First-principles data

Task: estimate the SevenNet-l3i5 (machine-learned potential) result for orthorhombic CaMg3La2Pt4 (C222).
Answer: polycrystalline shear modulus in the Voigt-Reuss-Hill approximation 6.78 GPa, Young's modulus (Voigt–Reuss–Hill average) 19.72 GPa, max. Γ phonon freq. (computed cell) 300.2 cm^-1, Mg2LaPt2–Ca2LaPt2 mixing energy (I4/mmm endmembers as reference) 20.43 meV atom⁻¹, νH 0.455 and polycrystalline longitudinal sound velocity 3.073 km/s

Task: estimate the MACE-MPA-0 (machine-learned potential) result for AgCuAl (I4mm).
Answer: polycrystalline shear modulus in the Voigt-Reuss-Hill approximation 22.51 GPa, Young's modulus (Voigt–Reuss–Hill average) 62.74 GPa, stiffness matrix element C11 99.09 GPa, stiffness matrix element C12 96.17 GPa, stiffness matrix element C13 94.18 GPa and stiffness matrix element C33 128.5 GPa

Task: estimate the PET-OMAD-S (machine-learned potential) result for hexagonal HfZrAl (P6_3/mmc).
Answer: polycrystalline shear modulus in the Voigt-Reuss-Hill approximation 55.08 GPa, Young's modulus (Voigt–Reuss–Hill average) 140.8 GPa, stiffness matrix element C11 186.8 GPa, stiffness matrix element C12 88.74 GPa, stiffness matrix element C13 51.79 GPa and stiffness matrix element C33 195.9 GPa

Task: estimate the PET-OMat-S (machine-learned potential) result for orthorhombic TaAu2 (Cmmm).
Answer: polycrystalline shear modulus in the Voigt-Reuss-Hill approximation 66.72 GPa, Young's modulus (Voigt–Reuss–Hill average) 178.4 GPa, νH 0.337, polycrystalline longitudinal sound velocity 3.857 km/s, transverse acoustic velocity vT in polycrystalline form 1.912 km/s and ΘD (elastic) 246.4 K